{"compound": "monoclinic zirconia", "space_group": "P2_1/c", "system": "C on the O site next to Mg on the Zr site, charge -1, spin 1/2, on the O site with 3 Zr at a mean 2.09 Å, about C1 symmetry, nucleus: Zr with 6 O at 2.05 to 2.29 Å and 1 C at 2.61 Å, 2.61 Å from the atom with the most spin", "method": "HSE06", "remark": "this charge is never the stable one; the sign means little, as η is near 1", "quadrupole coupling eQVzz/h of ⁹¹Zr [MHz]": -52.3, "field-gradient asymmetry η": 0.93}